Compound & Space group & Case & Functional & Remark & Substitution energy [eV] \\
\hline
BeTi & Pm-3m & Zr substituting for Ti, 1 in 32 & r2SCAN+rVV10 & - & 0.35 \\
La$_5$Pd$_2$Al & Fmmm, orthorhombic & Ge$_\text{Al}$, substitution level 1/4 & rev-vdW-DF2 & doubtful: it includes the strain energy of another functional's geometry & -1.02 \\
La$_2$NiCuGe$_4$ & C2, monoclinic & Ga$_\text{Ge}$ (site 2 of 4), substitution level 1/16 & HSE & - & 0.14 \\
Cs$_4$HF$_3$ & Pm$\bar{3}$m, cubic & Cl$_\text{F}$, substitution level 1/12 & SevenNet-l3i5 (machine-learned potential) & - & 1.55 \\
Ba$_4$NiSbO$_8$ & P2/m, monoclinic & Lu$_\text{Ba}$ (site 2 of 2), substitution level 1/8 & vdW-DF-cx & doubtful: it includes the strain energy of another functional's geometry & -0.56 \\
InGa$_3$N$_4$ & Pmm2, orthorhombic & O$_\text{N}$ (next to 2 Ga and 2 In), substitution level 1/16 & MACE-MPA-0 (machine-learned potential) & - & -2.56 \\
Al$_3$P$_2$As & Cmc2$_1$, orthorhombic & Pb$_\text{Al}$ (site 2 of 3), substitution level 1/36 & vdW-DF3-opt1 & doubtful: it includes the strain energy of another functional's geometry & 2.44 \\
cubic inverse perovskite Ca$_3$GeO & - & H$_\text{O}$, substitution level 1/7 & DFT-LDA & doubtful: it includes the strain energy of another functional's geometry & 6.74 \\
Cr & Pm-3n & Sc substituting for Cr (12-fold site), 1 in 32 & GGA-PBEsol & - & 2.29 \\
L12 Pt3In & Pm-3m & Ta substituting for In, 1 in 8 & rMS-RPBEl & - & -2.46 \\
Ge$_7$Si$_7$C$_2$ & P1, triclinic & Co$_\text{Si}$ (site 2 of 7), substitution level 1/14 & MS0 & doubtful: it includes the strain energy of another functional's geometry & 1.28 \\
CrB-type ZrSi & - & Ge$_\text{Si}$, substitution level 1/12 & r²SCAN & - & 0.28 \\
La$_2$Cu$_2$Ga & P4/mbm, tetragonal & In$_\text{Ga}$, substitution level 1/6 & r2SCAN+SOC & doubtful: it includes the strain energy of another functional's geometry & -0.28 \\
coesite (SiO$_2$) & - & Bi$_\text{Si}$ (site 2 of 2), substitution level 1/8 & DFT-LDA & doubtful: it includes the strain energy of another functional's geometry & 7.74 \\
Ba3Zr2TaO9 & P-3m1 & Hf substituting for Zr, 1 in 4 & r²SCAN & doubtful & -0.16 \\
Gd$_2$Ni$_{12}$As$_7$ & P$\bar{6}$, hexagonal & La$_\text{Gd}$ (18-fold site), substitution level 1/4 & r²SCAN & - & 0.11 \\
PdAl$_2$ & Fm$\bar{3}$m, cubic & Sb$_\text{Pd}$, substitution level 1/16 & r²SCAN & doubtful & 1.83 \\
TiNbGaAl & Pmmm, orthorhombic & Zr$_\text{Ti}$, substitution level 1/8 & PET-OMat-S (machine-learned potential) & - & 0.21 \\
Hf$_2$Zr$_2$VN$_5$ & R$\bar{3}$m, rhombohedral & S$_\text{N}$ (next to 3 Hf and 3 Zr), substitution level 1/20 & GGA-PBEsol & doubtful: two programs disagree under PBEsol & 2.52 \\
ScPdNiGa & F$\bar{4}$3m, cubic & Hf$_\text{Sc}$, substitution level 1/8 & r2SCAN+SOC & - & 0.29 \\
MgLa$_2$Sn$_8$ & Cmmm, orthorhombic & Ge$_\text{Sn}$ (site 2 of 3), substitution level 1/24 & r²SCAN & doubtful: this method may have relaxed the cell to another structure than the given one & 0.24 \\
RbCl$_2$F & Cm, monoclinic & O$_\text{F}$, substitution level 1/9 & GGA-PBEsol & - & 2.63 \\
FrK2As & Fm-3m & Se substituting for As, 1 in 8 & GGA-PBEsol & doubtful & -1.02 \\
Ga$_6$NP$_3$As$_2$ & Pm, monoclinic & Hg$_\text{Ga}$ (site 5 of 6), substitution level 1/12 & GGA-PBEsol & - & 1.15 \\